{"formula": "Eu2Be2SiO7", "sg": "P-42_1m", "xc": "r²SCAN", "electron mass (in the ab plane) [m_e]": 9.2, "electron mass (along c) [m_e]": 42}